Q: What does r2SCAN+rVV10 give for Pt2ThSe4 [#9]?
A: The density is 9.32 g/cm3, the E_hull (compound itself excluded from the hull) is 45 meV atom⁻¹ and the cohesive energy E_c is 5.25 eV/atom.

Q: What does HSE06 hybrid DFT give for GeSi7O16 [#152]?
A: The E_f is -2.76 eV/atom.

Q: What does Boltzmann equation in PET-OMat, on a structure that the potential relaxed and DFT didn't give for TlNdTe2 [#194] (temperature: 300)?
A: The coherence fraction κ_C/κ_L at 300 K (MLIP, BTE) is 11.19 %, the fractional four-phonon scattering rate Γ_4/Γ_tot of heat-carrying phonons at 300 K from the Boltzmann transport equation (BTE) using an ML interatomic potential is 22.2 %, the phonon mean free path at 50% cumulative lattice thermal conductivity at 300 K (BTE, machine-learning potential) is 9.4 nm, the a-axis lattice thermal conductivity at 300 K (BTE, machine-learned potential) is 0.74 W/m·K, the BTE-calculated LTC along the b axis at 300 K using a machine-learning force field (MLFF) is 0.74 W/m·K and the κ_ph ∥ c (300 K, BTE, ML potential) is 0.43 W/m·K.

Task: estimate the r2SCAN+rVV10 result for KBa3Bi4O12 [#111].
Answer: compression modulus 122 GPa

Q: What does r2SCAN+rVV10 give for CaAgBiTe3 [#156]?
A: The density is 6.69 g/cm3 and the cohesive energy E_c is 3.29 eV/atom.

Q: What does r2SCAN meta-GGA give for the (100) surface plane of Pd4CdSi3 [#31]?
A: The γ_surf is 1.02 J/m^2.

Task: estimate the Ziman's formula (on r2SCAN's electron-phonon coupling, with PBEsol's spin-orbit correction) result for HfZrAl5Si [#25] (spin-orbit: if heavy).
Answer: phonon-limited TCR at 300 K (r2SCAN, including any SOC correction) 0.399 % per K

Task: estimate the r2SCAN meta-GGA result for Ag2ZnI4 [#82].
Answer: modulus of rigidity (G) 7 GPa and elastic modulus 18 GPa

Task: estimate the r2SCAN+rVV10 result for RaHfTe3 [Pnma].
Answer: computed bandgap energy 0.58 eV

Task: estimate the r2SCAN meta-GGA result for stannite Ag2ZnGeS4.
Answer: electron density-of-states effective mass 0.19 m_e, hole density-of-states effective mass 2.13 m_e, minimum interband spacing to the next-higher band over near-edge electron states 1.89 eV, m*_e along the lightest axis 0.18 m_e, heaviest principal electron mass 0.24 m_e and magnitude of the exchange splitting of the conduction band edge 0.00 eV

Q: What does r2SCAN+U give for Cu4Ge9O20 [I41/a]?
A: The volume per atom is 11.8 Å^3/atom.

Task: estimate the HSE06 hybrid DFT result for chalcopyrite ZnSiSb2.
Answer: magnetization M 0.00 μB per atom

Task: estimate the r2SCAN meta-GGA result for CaBeAlCN [#156].
Answer: E_f -0.66 eV/atom

In experiments on Sc2O3 (Ia-3), the thermal conductivity is 16.5 W/(m K) (undoped).
Q: What does Boltzmann equation in the hybrid HSE06 give for Sc2O3 [#167] (temperature: 300)?
A: The average κ_L at 300 K (HSE06, BTE) is 15.78 W/m·K, the LTC in the most thermally resistive direction at 300 K from the phonon Boltzmann equation at the HSE06 level is 15.77 W/m·K, the max-to-min anisotropy ratio of the phonon thermal conductivity at 300 K from HSE06 BTE calculations is 1.00, the HSE06-BTE average phonon linewidth normalized by frequency at 300 K is 1.39 % and the off-diagonal share of the lattice thermal conductivity at 300 K in an HSE06 BTE calculation is 3.12 %.

Task: estimate the r2SCAN meta-GGA result for the (110) surface of AgCuGa2Se4 [I-4] (remark: perhaps lowered by a distortion).
Answer: γ_surf 0.65 J/m^2

Q: What does r2SCAN meta-GGA give for the (100) surface plane of Li2NiSi [#131] (no spin)?
A: The γ_surf is 0.84 J/m^2.

Task: estimate the a learned potential, harmonic, on a structure that the potential relaxed and DFT didn't result for HfZr2TiPt3Au [#8].
Answer: lowest Γ-point optical phonon frequency from a machine-learned potential (negative if imaginary) -30 1/cm, highest Γ-point phonon frequency without LO-TO splitting (machine-learning potential) 235 1/cm, lowest phonon frequency at cell-doubling wavevectors from a machine-learning potential (negative if imaginary) -29 1/cm, MLIP minimum phonon frequency ω_min (negative if imaginary, otherwise 0) -31 1/cm and highest phonon wavenumber calculated with a machine-learning force field 247 1/cm

Task: estimate the r2SCAN meta-GGA result for CaBiF6 [#148].
Answer: compression modulus 7 GPa

Q: What does TASK give for AlOF [Cmmm]?
A: The computed min. direct gap minus E_g (TASK mGGA) is 0.31 eV.

Task: estimate the r2SCAN meta-GGA result for LiLuMo3O8 [#186].
Answer: modulus of rigidity (G) 76 GPa and elastic modulus 197 GPa

Q: What does HSE06 hybrid DFT give for BiNb3O9 [#7]?
A: The E_f is -2.45 eV/atom.

Task: estimate the Boltzmann equation in PET-MAD, on a structure that the potential relaxed and DFT didn't result for SrHf(BO3)2 [#148] (temperature: 300).
Answer: average κ_L at 300 K (MLIP, BTE) 3.91 W/m·K, maximum directional lattice thermal conductivity κ_lat at T = 300 K (BTE with MLIP force constants) 4.09 W/m·K, κ_L along the lowest-κ direction at 300 K (MLIP, BTE) 3.55 W/m·K, ratio of largest to smallest principal lattice thermal conductivity at 300 K from the phonon Boltzmann equation with a machine-learnt potential 1.15, directionally averaged lattice thermal conductivity κ_L of the isotopically pure crystal at 300 K from the phonon BTE with an ML potential 3.95 W/m·K and avg. phonon linewidth/frequency (300 K, BTE, ML potential) 2.44 %

Task: estimate the r2SCAN+U result for the (031) surface of Pt2TiO6 [Pmn21] (remark: may be polar).
Answer: γ_surf 1.37 J/m^2

Q: What does the Boltzmann equation for a metal (r2SCAN, scaled by Ziman's formula, with PBEsol's spin-orbit correction) give for V2WRe [#123]?
A: The ρ_ph(77 K) from Ziman's formula (r2SCAN, with any SOC correction) is 0.49 μΩ-cm.